Computed values

compound & symmetry & case & theory & remark & result \\
\hline
MgO & Fm-3m & B on Mg's site next to Ti on Mg's site, charge +1, spin 1, about C1 symmetry, nucleus: Mg with 5 O at 2.01 to 2.10 Å, 3.05 Å from the atom with the most spin & hybrid DFT (HSE06) & the isotropic part lacks core polarization & isotropic hyperfine constant a(²⁵Mg) -0.69 MHz; anisotropic ²⁵Mg hyperfine coupling constant b (A∥ = a + 2b) -0.30 MHz \\
tetragonal (P42/nmc) Hf0.25Zr0.75O2 with Sr on 6.25% of the cation sites and compensating vacancies on 3.12% of the O sites & - & stress-free, one quasi-random Zr23Hf7Sr2O62 cell & DFT (PBEsol) & the same calculation in r2SCAN+rVV10 missed its lab check; the tetragonal cell is distorted, and is tetragonal only on average; nearer to cubic than to tetragonal & mean strain-clamped static permittivity, electronic plus ionic 34.2; minimum principal value of the static relative permittivity tensor at fixed strain 28.6; ε$_{2}$^S (static, ε$_{1}$^S ≤ ε$_{2}$^S ≤ ε$_{3}$^S, principal values) 31.5; maximum principal static dielectric constant, strain-clamped 42.6 \\
Al$_{2}$Se$_{2}$Te quintuple layer of α-In$_{2}$Se$_{3}$ type (Se-Al-Te-Al-Se from the top) & - & in a form with sixfold metals and the middle anion off-centre, on its own relaxed lattice & DFT (PBEsol) & not checked against measurements; the gap closes away from the polar form, so it's sensitive to the k-mesh & ΔE$_{tot}$ w.r.t. the polar polymorph -124.44 meV per 5-atom cell \\
rutile GeO$_{2}$:F (P42/mnm) with F_O on 3.12% of O sites, 2.2×10²¹ cm⁻³ & - & neutral dopants in a periodic supercell, undoped r2SCAN lattice parameters, without SOC & TASK on r2SCAN geometries & not checked against measurements & ΔE$_{V}$ on doping (host-core aligned) -0.096 eV; unfolded spectral weight of the valence band maximum 97 %; proportion of the VBM wavefunction residing on F 0.4 %; E$_{C}$(doped) − E$_{C}$(undoped) with the host cores aligned -0.196 eV; unfolded spectral weight of the conduction band minimum 98 %; fraction of the conduction band edge state on fluorine 0.8 % \\
(0001) surface of β-Si$_{3}$N$_{4}$ bearing 6.0 NH$_{2}$ and 6.0 NH per square nanometer & - & band of the symmetric N-H stretch of weakly hydrogen-bonded NH2 bonded to Si (4 modes per cell) at the reacting site before the step Ru(chd)(CO)3 → Ru(chd)(CO)2* + CO (chd = 1,3-cyclohexadiene), in-plane cell area of 1.5 nm² & r2SCAN+rVV10 & such values missed their lab check in r2SCAN+rVV10; rough for a hydrogen-bonded group & band position with Morse anharmonic correction 3339 cm^-1 \\
otherwise unpassivated GaN(11-20) surface & - & reaction NH3(g) + C2H5* → NH2* + C2H6(g) (exchange with a surface group; the molecule's H atom bonds to the surface group's C atom, and the rest of the molecule stays on the surface) at a surface Ga atom, neighbouring N atom carrying H, lateral cell area 1.14 nm² & r2SCAN+rVV10 & - & difference in zero-point energy between the transition state and the adsorbed state -0.17 eV; zero-point vibrational energy (ZPVE) correction to the TS energy, relative to the separated reactants -0.04 eV; ZPE(adsorbed state before reaction) − ZPE(separated reactants) 0.13 eV; difference in zero-point energy between the separated products and the separated reactants (products minus reactants) 0.02 eV \\
Si$_{2}$CN$_{4}$ & Aea2 & Pt interstitial defect & hybrid DFT (HSE06) & a lower state may be missing; a charge may not be stable; this method missed its lab check on levels & zero-phonon line for hole capture in charge state -1 3.77 eV; structural relaxation energy after a defect of charge -1 captures a hole 1.63 eV; avg. phonon energy (h⁺ capture at q = -1) 86 meV; classical barrier for nonradiative hole capture in charge state -1 0.71 eV; peak photon energy emitted if hole capture by the -1 charge state is radiative 2.14 eV; photoluminescence linewidth at room temperature for recombination of a valence-band hole with the defect in charge state -1 0.91 eV \\
alpha-Al$_{2}$O$_{3}$ & - & As-on-O substitution, μ$_{tot}$(q = +3) = 0 μB, μ$_{tot}$(q = +2) = 1 μB, q = +3 in a metastable atomic configuration & DFT (r2SCAN) & it has rearranged away from the named sites; one charge is never the lowest (negative U); this method missed its lab check & (+3/+2) CTL above the VBM 2.08 eV; (+3/+2) CTL below the CBM 5.07 eV \\
reaction Co(iPr-dad)2* → Co(CH3CH(CH3)NCHCNCH(CH3)CH3)(iPr-dad)* + H* on Co/Si-terminated CoSi(100) precovered with 0.6 iPr-dad per nm² & - & 1.56 nm² cell, iPr-dad: 1,4-diisopropyl-1,4-diazabutadiene & rev-vdW-DF2 & this method missed its lab check on clean surfaces' barriers & E$_{TS}$ − E$_{IS}$, with the adsorbed reactant as initial state 0.54 eV; ΔE$_{a}$,app (covered − clean), with gas-phase reference states 0.11 eV \\
4H-SiC & P63mc & As on Si's site next to vanadium (V, which isn't a vacancy) on Si's site, on the hexagonal site of Si and the quasi-cubic site of Si, net spin 1 μB at charge +1 and 2 μB at charge 0 & DFT (r2SCAN) & such energies were too low in their lab check & vertical luminescence energy for conduction-band electron capture, initial defect charge +1 0.95 eV; optical ionization energy (vertical) for electron detrapping from charge 0 1.60 eV; E$_{em}$ for hole capture at q = 0 (vertical, if radiative) 1.00 eV; vertical absorption energy for exciting a valence band electron to the defect at charge +1 1.65 eV \\
monoclinic HfO2 & P21/c & W on Hf's site next to a vacancy of Hf, charge -3, spin 1/2, about C1 symmetry, nucleus: O with 1 W at 1.85 Å and 1 Hf at 2.01 Å, 1.85 Å from the atom with the most spin & hybrid DFT (HSE06) & - & isotropic ¹⁷O hyperfine constant A$_{iso}$ 0.92 MHz; anisotropic part b of the ¹⁷O hyperfine interaction (A∥ = a$_{iso}$ + 2b) -13.1 MHz; Voronoi spin population of the atom 0.083 electrons; p-orbital spin population in the atom's PAW sphere 0.040 electrons \\
BiSbTe$_{3}$ & P2/m & H-on-Te substitution, ordered-alloy host, defect on the 2n Wyckoff position with 1 Sb and 2 Bi neighbours (mean distance 3.04 Å) & r2SCAN+rVV10 & - & Bader charge of the H atom in charge state +1 -0.35 e; Bader charge of the H atom in charge state -1 -0.33 e \\
the gas-phase abstraction SiH2I2 + GeH3 → SiH2I + GeH3I & - & - & transition-state theory with Eckart tunneling on ωB97M-V//ωB97X-D3(BJ) & - & log₁₀ reaction probability per collision (100 °C, high-pressure limit) -8.0; log₁₀ reaction probability per collision (200 °C, high-pressure limit) -7.1; log₁₀ reaction probability per collision (300 °C, high-pressure limit) -6.4; log₁₀ reaction probability per collision (400 °C, high-pressure limit) -6.0 \\
process H2O + AlCl2(SbH2)(H2O) → AlCl2(OH)(H2O) + SbH3 in the aqueous phase & - & 1 M undissociated species in pure water, implicit solvent only & ωB97M-V/C-PCM//B3LYP-D4 & checked against only a few measurements & change in Gibbs energy on reaction at 25 °C -85.9 kJ mol⁻¹ \\
Si & - & complex of Se at a substitutional site and As at a substitutional site, charge 0, spin 1/2, about C3v symmetry, nucleus: Si with 4 Si at 2.36 Å, 4.46 Å from the atom with the most spin, mean of 3 alike & hybrid DFT (HSE06) & probably depends on the cell's size; the isotropic part lacks core polarization & Si-29 contact hyperfine constant -13.1 MHz; b(²⁹Si) (A∥ = a + 2b) 0.07 MHz \\
RuCp2 adsorbed on a free monolayer of MoSe2 & - & associative (non-dissociative) adsorption at 0.66 nm⁻² & r2SCAN+rVV10 & not checked against measurements & E$_{ad}$ (negative values indicate attraction to the surface) -0.47 eV \\
glassy GeO$_{2}$ & - & reaction Ge-O + HCl → Ge-Cl + H-O of one molecule with one Ge-O bond, single typical site: bond length 1.74 Å, Ge under attack with 4 O neighbors, departing O with 2 Ge neighbors and a bond angle of 127° & r2SCAN+rVV10 & a learned potential made the glass; other bonds change too; rough, as the saddle's unstable mode wasn't resolved; the attacked bond doesn't fully break; a higher saddle may lie on the way & change in zero-point energy from the isolated gas molecule and empty glass to the transition state 0.14 eV \\
gaseous V(O)Et3 & - & name: triethyloxovanadium & binary-encounter-Bethe (BEB) theory on G0W0 levels//ωB97X-D3(BJ) & not checked against measurements & total EI cross section (70 eV) 24.0 Å²; total EI cross section (100 eV) 23.5 Å²; total EI cross section (200 eV) 18.9 Å²; total EI cross section (500 eV) 11.2 Å²; total EI cross section (1000 eV) 6.79 Å² \\
hydroxylated m-ZrO$_{2}$(-111) (4.5 bridging OH/nm²) after adsorption of 0.8 HCl/nm² & - & surface area of 1.33 nm² per cell & HSE06//r2SCAN+rVV10 & a rebuilt layer, which a real surface needn't reach & vacuum potential energy step change from the unmodified surface, relative to the deep-slab potential 0.26 eV \\
reaction Ru(hfac)2(CO)2* → Ru(hfac)(CO)2* + hfac* on Ru(0001) precovered with 3.8 NH per nm² & - & 1.59 nm² cell, hfac: hexafluoroacetylacetonate & rev-vdW-DF2 & this method missed its lab check on clean surfaces' barriers; any barrier to entering the layer is left out; DFT didn't follow the whole path & apparent activation energy relative to the gas-phase reactant -2.17 eV \\
bilayer of H-WSeTe (Se-W-Te from the bottom) sliding from AbA BaB to AbA CbC stacking & - & site order: bottom to top, uppercase = anion & r2SCAN+rVV10 & not checked against measurements & interlayer sliding barrier starting from AbA CbC stacking 2.71 meV per unit cell; maximum interlayer shear stress for sliding out of AbA BaB stacking 624 MPa \\
a-In-Ga-O (cation ratio In:Ga = 1:1) & - & Ga atom (bonded to 4 O; 2.54 Å from the defect) at an O vacancy with one H 3.3 Å away (charge -1; as H on metal; the missing O was bonded to 1 In and 2 Ga; the metals nearest to the vacant site are In at 1.5 Å, Ga at 1.7 Å, Ga at 2.7 Å, Ga at 3.5 Å and In at 3.7 Å) & HSE06 on r2SCAN geometries & such values missed their lab check; a learned potential made the glass; metals trap two of the electrons, and in HSE06 such forms are almost never as stable as charge +1 & ⁷¹Ga quadrupole coupling constant (C_Q) 23.0 MHz \\
Si$_{3}$H$_{8}$* on Si-terminated TaSi$_{2}$(10-12) precovered with 11.8 Si*/nm² & - & in-plane cell area 1.53 nm² & rev-vdW-DF2 & this method missed its lab check on clean surfaces & adsorption energy, with more negative values meaning stronger binding -0.66 eV \\
extra Ge atom in amorphous SiO$_{2}$ with one OH group per six Si & - & E$_{F}$ = E$_{CBM}$ − E$_{g}$/2 & DD-PBE0 on r2SCAN geometries & not checked against measurements; the glass is a bond-switching model; no lower charge was tried & charge state with the lowest formation energy 0.00 e \\
M-phase (P21/c) ZrO$_{2}$ (001) film with 6 layers of metal ions and vacuum on both sides & - & 2×1 cell, bare, 1 Zn and 1 V_O per 54 Å² cell with Zn substituted for Zr, dopants in the outermost cation layer & r2SCAN on r2SCAN+rVV10 geometries & the same calculation in r2SCAN+rVV10 missed its lab check; the doped film is only metastable with the dopants in the middle & E$_{seg}$ (vs. film center, < 0 favorable) -1.711 eV per Zn \\
Sn6 supported on trimethylsilylated α-cristobalite SiO$_{2}$(101) with OSiMe3 and OH surface densities of 2.4 and 2.4 nm⁻², respectively & - & lowest-lying isomer found, unreacted with the support & r2SCAN+rVV10 & this method missed its lab check; an atom lies within the surface; may include a change of the surface itself; includes the cost of raising sunken adatoms to the surface & cluster binding energy per atom vs. separated adatoms on the surface (positive = bound) 2.07 eV; ΔE for detaching one adatom to infinite separation on the surface 2.91 eV \\
PtAl$_{2}$ & Fm-3m & vacancy-mediated Y diffusion, substitutional on the Al site, paired with V_Al & RPBE on r2SCAN geometries & the same calculation in r2SCAN missed its lab check; may not be converged with the cell's size & activation energy of diffusion at a fixed vacancy concentration 0.35 eV \\
wurtzite ZnO with Al on 8.33% of the cation sites and compensating vacancies on 4.17% of the cation sites & - & stress-free, one quasi-random Zn42Al4O48 cell, uniform polarization reversal through the layered hexagonal structure & r2SCAN+rVV10 & this method missed its lab check; real films switch at far lower fields & intrinsic coercive field from the maximum slope of the switching path, forward 16.3 MV/cm; intrinsic coercive field from max. dE/dP along the path, backward switching 15.4 MV/cm \\
reaction SiH3CH3* → CH3* + SiH3* on Si-terminated IrSi(011) (axes b < a < c) precovered with 4.4 PF3 per nm² & - & in-plane cell area 1.57 nm² & optB88-vdW//rev-vdW-DF2 & the same calculation in rev-vdW-DF2 missed its lab check on clean surfaces' barriers; an adsorbed state may be short-lived & activation barrier for the back reaction starting from separately adsorbed products 2.26 eV \\
a-In-Zn-O (cation ratio In:Zn = 1:3) & - & O atom (of a hydroxyl; neighbours Zn at 1.94 Å (which has 4 O), Zn at 2.14 Å (5 O), In at 2.45 Å (4 O); H at 0.977 Å; 0.98 Å from the defect) at interstitial H (charge -1; as a hydroxyl; nearest metals Zn at 2.4 Å, Zn at 2.9 Å, In at 2.9 Å, Zn at 2.9 Å and In at 3.0 Å) & DFT (r2SCAN) & such values missed their lab check; a learned potential made the glass; it may ionize in a larger cell; metals trap two of the electrons, and in HSE06 such forms are almost never as stable as charge +1; includes a lasting rearrangement of the glass & nuclear quadrupole coupling constant C_Q of ¹⁷O -5.81 MHz; η$_{Q}$ 0.31 \\
phosphosilicate glass with one P to eight Si (modelled as Si32P4O74) & - & reaction P=O + HCl → P(Cl)-OH of one molecule with one P=O bond, mean over 3 typical bonds & rev-vdW-DF2 on r2SCAN+rVV10 geometries & the same calculation in r2SCAN+rVV10 missed its lab check on reaction energies; the glass is a bond-switching model; many such bonds gave no path & net reaction energy E$_{rxn}$ (reference: molecule in vacuum and empty glass matrix, negative values favorable) 0.83 eV \\
C$_{2}$H$_{6}$* dissociation to C$_{2}$H$_{5}$* + H* on the RuAl(110) surface exposing both Al and Ru & - & - & rev-vdW-DF2 & - & breaking C-H bond distance at the TS 1.58 angstrom; magnitude of the imaginary vibrational wavenumber at the saddle point, slab kept rigid 955 cm^-1; transition-state net Bader charge of the adsorbate -0.18 e; ZPE correction to E$_{a}$,fwd -0.13 eV \\